Simulation summary

We ran GGA-PBEsol on ordered KCl0.5Br0.5 [R-3m] (on the lattice of Tl2ClBr) and found that its εs is 6.